DFT results

cubic LaAlO3 in Pm-3m / GW (G0W0@PBE) / calculated Eg^dir 4.927 eV [observed: LaAlO3 (perovskite, R-3c): band gap 5.6 eV]
ordered GaP0.75Sb0.25 in Amm2, no. 38 / B3PW91 / calculated Eg^dir 1.144 eV